Q: What does vdW-DF3-opt2 give for Ni2SnSb (P-6m2) (-1.2% biaxial strain in the (0001) plane)?
A: The calculated band gap is 0.00 eV.

Q: What does vdW-DF-cx give for Ti2CuAg3 (P-6m2) (+1.5% biaxial strain in the (11-20) plane, other dimensions held)?
A: The calculated band gap is 0.00 eV.

Q: What does HSE give for LuNa3BrCl5 (#1)?
A: The calculated band gap is 6.18 eV.

Q: What does HSE give for CdScLaHg (#216)?
A: The calculated band gap is 0.00 eV.